Simulation summary

[r²SCAN] amorphous InGaZnO4 of low density (4.75 g/cm³), Zn atom (neighbours O at 1.91, 1.96, 1.99 and 2.05 Å; nearest metal Ga at 3.03 Å; 5.43 Å from the defect) at an O vacancy (charge +1; the missing O was bonded to 2 In and 1 Zn; nearest metals In at 2.1 Å, Zn at 2.5 Å, In at 2.5 Å, Ga at 3.1 Å and Ga at 3.6 Å) (remark: a learned potential made the glass; this form is never the stable one in HSE06): net s spin on the atom (in its PAW sphere) = 0.003 electrons, net p spin on the atom (in its PAW sphere) = 0.002 electrons, net d spin on the atom (in its PAW sphere) = 0.002 electrons
[GGA-PBEsol] B1 MgO with 1 substitutional Be on the Mg sublattice per 16-formula-unit supercell, epitaxial (111) film at +1% misfit strain, monoclinic Cm (remark: not checked against measurements): strain energy relative to the stress-free cell = 4.0 meV per formula unit, mean in-plane stress (positive if tensile) = 3.5 GPa
[HSE06-D3(BJ)//r2SCAN+rVV10] Si(100)-(2×1) with one Si–NH2 and one Si–H on every dimer (same-side NH2 ordering along the row), reaction N-H* + Si2Cl6 → N-Si(SiCl3)Cl2* + HCl (first ligand exchange; SiCl3 = trichlorosilyl), cell area 1.18 nm² (remark: r2SCAN+rVV10 missed its lab check on barriers): activation barrier (from the adsorbed state) = 0.26 eV, transition-state energy (relative to the separated reactants) = -0.60 eV, reverse barrier (from the adsorbed products) = 0.63 eV, overall barrier (largest rise from any state to a later one, desorption included) = 0.81 eV
[r2SCAN-D4//ωB97X-D3(BJ)] gas-phase dissociative electron attachment e⁻ + GeHMe2Cl → GeHMeCl + CH3⁻ (remark: not checked against measurements): thermochemical threshold energy at 0 K = 3.26 eV
[PBEsol on r2SCAN geometries] CdS (F-43m), 1/2[1-10](111) slip, glide-type plane, not shuffle (remark: not checked against measurements): unstable stacking fault energy (relaxed only along the normal) = 2137 mJ/m²
[r2SCAN with HSE06 band edges + a hydrogenic model with r2SCAN's band mass] ordered Ge0.25Si0.75 (P-4m2), Bi replacing Si (BiSi), at the 2g position of the ordered alloy, a site surrounded by 2 Si and 2 Ge atoms at 2.38 Å on average, under growth where the defect forms most readily, with Bi and Si chemical potentials of 0 and 0 eV relative to their elemental values (remark: not checked against measurements): formation energy with Fermi level at valence band top (charge 0) = 1.71 eV
[HSE] S_ad on free-standing ML GaS (remark: the defect holds the carrier little better than the perfect sheet does; such values missed their lab check): transition level above valence band (+2/+1) = -0.24 eV, transition level below conduction band (+2/+1) = 3.48 eV, transition level relative to the vacuum level (+2/+1) = -7.02 eV
[CCSD(T)//ωB97X-D3(BJ)] abstraction reaction NbI5 + H → NbI4 + HI in the gas phase (remark: the same calculation in ωB97M-V missed its lab check on transition metals' reaction enthalpies): reaction enthalpy at 298 K = -166.6 kJ/mol
[rev-vdW-DF2//r2SCAN+rVV10] bare TiN(100), reaction iPrOH → C3H7O* + H* (by C-H scission, with the H going to the surface's N; iPrOH = isopropanol), 1.16 nm² cell (remark: not checked against measurements; its electronic state is in doubt): reaction energy (from the separated reactants to the adsorbed products) = 0.33 eV
[r2SCAN+rVV10//rev-vdW-DF2] Al(CH3)2I* fragmentation step giving Al(CH3)I* + CH3* on an Mo(111) slab (remark: the same calculation in rev-vdW-DF2 missed its lab check): activation barrier from the adsorbed reactant = 0.49 eV, energy of the transition state relative to the gas-phase reactant = -3.53 eV
[harmonic transition-state theory on rev-vdW-DF2] reaction Rh(cod)(Cp)* → Rh(cyclo[CCHCHCHCH])(cod)* + H* on Rh(111) precovered with 5.1 H per nm², 1.57 nm² cell, cod: 1,5-cyclooctadiene (remark: this method missed its lab check on clean surfaces' barriers; the barrier may be too high, as the path starts above the reactants' lowest state; may be too fast, as any rise to the separated fragments isn't counted): log10 of the forward rate constant in s⁻¹ (200 °C) = 9.6, log10 of the forward rate constant in s⁻¹ (300 °C) = 10.2, log10 of the forward rate constant in s⁻¹ (400 °C) = 10.7
[r²SCAN] NbC (Fm-3m), H trapped at a vacancy of C, H next to 6 Nb (remark: rough, from a coarse k-mesh): relaxation volume = -0.5 Å³
[r2SCAN+rVV10] wurtzite-type AlN with magnesium substituted on 16.7% and tantalum on 8.33% of the cation sites, (0001) thin film under 0% biaxial strain, one quasirandom Al36Mg8Ta4N48 supercell (remark: not checked against measurements): static permittivity perpendicular to c (at fixed strain) = 8.48, static permittivity along c (at fixed strain) = 10.33
[B2GP-PLYP-D3(BJ)//ωB97X-D3(BJ)] dissociative attachment process e + HfOI2 → O⁻ + HfI2 in the gas phase (remark: not checked against measurements): thermochemical threshold energy at 0 K = 6.19 eV
[r2SCAN+rVV10] β-Si3N4(10-10) with 6.0 × 10¹⁴ Cl atoms/cm² adsorbed on the previously clean surface, 1.32 nm² supercell (remark: a rebuilt layer, which a real surface needn't reach): mean Bader charge (added Cl bonded to 1 Si) = -0.78 e, mean Cl-Si bond length (added Cl bonded to 1 Si) = 2.031 Å
[r²SCAN] NiSi (Pnma), vacancy-assisted W migration, at a Ni lattice site with a paired Ni vacancy, cell axes ordered b < a < c (remark: not checked against measurements): solute-vacancy binding energy (positive if they attract) = 0.09 eV
[PBE0-D3(BJ)//ωB97X-D3(BJ)] gas-phase dissociation Si(iPr)4 → Si(iPr)3 + iPr (remark: not checked against measurements): bond dissociation energy at 0 K = 3.27 eV
[r²SCAN] TiTaN2 (I4_1/amd), vacancy-assisted Co migration, ordered alloy, substitutional on the N site, paired with a N vacancy (remark: not checked against measurements; activation energies built on it missed their lab check): migration barrier (in all three dimensions) = 2.52 eV, top of the highest hop in which the guest moves (above the lowest guest-vacancy pair) = 2.04 eV
[PBE0-D3(BJ)] gas-phase reaction SiH3(NHEt) → SiH2 + EtNH2 (remark: not checked against measurements): reaction enthalpy at 298 K = 281.6 kJ/mol, reaction entropy at 298 K and 1 bar = 146 J/(mol K)
[r2SCAN on r2SCAN+rVV10 geometries] bare W(110), Cl atom (in ClMoO2; bonded to Mo, and to W of the surface) of reacted MoO2Cl2 (split into ClMoO2 (on W) and Cl (on W)), coverage 0.88 per nm² (remark: other products may be lower): Bader charge of Cl (ground state) = -0.62 e, Bader charge of Cl (with the core hole, counting its charge) = -0.06 e, adsorbate's gain of Bader electrons with the core hole (which overstates the charge transfer) = 0.64
[ωB97M-V with measured sublimation enthalpies] reaction Ru(acac)2(CO)2(g) + 2 CH3OH(g) → Ru(s) + 9/2 C2H4(g) + 3 CO2(g) + 2 HCHO(g), acac: acetylacetonate (remark: this method missed its lab check): reaction enthalpy at 298 K = 3.37 eV
[CCSD(T)//ωB97X-D3(BJ)] gas-phase dissociative electron attachment e⁻ + AlMe(NEt2) → AlMe + NEt2⁻ (remark: not checked against measurements): thermochemical threshold energy at 0 K = 1.63 eV
[r²SCAN] wurtzite GaN (P6_3mc), Si-vacancy pair (SiGa–VN), total magnetization (μB): 0 for q = +2, 1 for q = +1 (remark: the pair isn't bound at some charges; this method missed its lab check): transition level above valence band (+2/+1) = 1.68 eV, transition level below conduction band (+2/+1) = 0.68 eV
[ωB97M-V//ωB97X-D3(BJ)] the gas-phase dissociative ionization e⁻ + GeMeI3 → GeMeI2⁺ + I + 2 e⁻ (remark: not checked against measurements): thermochemical threshold energy at 0 K = 9.75 eV
[LC-ωPBE-D3(BJ)/SMD//B3LYP-D4 with no outer waters and a literature proton hydration energy] loss of H⁺ from [Au(NH3)(H2O)]⁺ to give [Au(NH3)(OH)] in water (remark: the same calculation in ωB97M-V/SMD missed its lab check; the method's mean absolute error on like measurements is 4.1 log units): pKa at 25 °C = 5.9
[HSE06 ΔSCF on r2SCAN+rVV10 geometries] bare, unpassivated (10-10) AlN, F atom (bonded to Al of the surface; one of 2 alike) of reacted WF6 (split into F4W (on Al and N) and 2 × F (on Al)), θ = 1.08 nm⁻² (remark: its lab check passed, but had no case like this; other products may be lower): core-level F 1s binding energy (from the vacuum level of the adsorbate-free surface, calibrated to one measured line) = 688.54 eV
[PBEsol ΔSCF on r2SCAN geometries] bixbyite In2O3 (Ia-3), Hf on In's site next to a vacancy of In, charge -2, on the In site with 6 O at 2.18 Å and the In site with 6 O at 2.13 to 2.23 Å, atom: O with 3 In at 2.04 to 2.13 Å, 2.5 Å from the defect (remark: such values missed their lab check): core-level O 1s binding-energy shift (relative to the perfect crystal) = -1.43 eV
[scalar-relativistic Hartree-Fock] pair of neutral Cl and Lu atoms in vacuum, lowest state found, head-on (180° c.m. scattering), c.m. energies (remark: not checked against measurements): distance of closest approach (at 1 eV) = 1.809 Å, distance of closest approach (at 3 eV) = 1.744 Å, distance of closest approach (at 10 eV) = 1.593 Å, distance of closest approach (at 30 eV) = 1.368 Å, distance of closest approach (at 100 eV) = 1.066 Å, distance of closest approach (at 300 eV) = 0.820 Å
[ωB97M-V/SMD//B3LYP-D4] the second transition state in the aqueous cleavage of the In-N bond of In(OH)2(H2O)-NH2 (a cluster model of InN) by H3PO4, 3 further explicit waters, etchant at 1 mol/L, a path on which the metal first binds the new group; at this point: In-N breaks: In-N Wiberg bond order (bond to the leaving group) = 0.10, intrinsic atomic orbital charge on the central In = 1.60 e, intrinsic atomic orbital charge on the leaving N = -0.84 e
[transition-state theory on ωB97M-V//r2SCAN+rVV10 with a CCSD(T) cluster correction] amorphous SiO2 surface bearing 4.1 OH groups per nm², reaction O-SiHMe(OEt)* + H2O → O-SiHMe(OH)* + EtOH (co-reactant's ligand exchange; following O-H* + SiHMe(OEt)2 → O-SiHMe(OEt)* + EtOH; the grafted Si is bonded to one O of the surface), 1.45 nm² supercell (remark: r2SCAN+rVV10 missed its lab check on barriers; one patch of a glass that a learned potential made): log10 of the rate of crossing the barrier in s⁻¹ (from the gas at 1 Torr, per free site, 100 °C) = -7.6, log10 of the rate of crossing the barrier in s⁻¹ (from the gas at 1 Torr, per free site, 200 °C) = -5.7, log10 of the rate of crossing the barrier in s⁻¹ (from the gas at 1 Torr, per free site, 300 °C) = -4.6, log10 of the rate of crossing the barrier in s⁻¹ (from the gas at 1 Torr, per free site, 400 °C) = -3.7, log10 of the rate constant of crossing the barrier in s⁻¹ (from the adsorbed state, 100 °C) = -2.3, log10 of the rate constant of crossing the barrier in s⁻¹ (from the adsorbed state, 200 °C) = 0.5
[GGA-PBEsol] CaF2-type CoSi2, Si antisite on the Co site (SiCo) (remark: not checked against measurements): change in formation energy at a hydrostatic volume change of -1.5% = 140 meV, change in formation energy at a hydrostatic volume change of +1.5% = -138 meV, change in formation energy at -2% biaxial strain in the (001) plane = 156 meV, change in formation energy at +2% biaxial strain in the (001) plane = -148 meV, change in formation energy at -1% strain under uniaxial stress along [100] = 22 meV, change in formation energy at +1% strain under uniaxial stress along [100] = -22 meV
[r²SCAN] 3C-SiC (F-43m), Rh on Si's site, in its lowest form at each charge (remark: not checked against measurements): relaxation volume (charge 0) = 5.1 Å³, slope of the formation energy with tensile biaxial strain in the (001) plane (charge 0, minimum over orientations) = -127 meV/%, slope of the formation energy with tensile biaxial strain in the (001) plane (charge 0, maximum over orientations) = -41 meV/%, slope of the formation energy with tensile strain under uniaxial stress along [110] (charge 0, minimum over orientations) = -68 meV/%, slope of the formation energy with tensile strain under uniaxial stress along [110] (charge 0, maximum over orientations) = -22 meV/%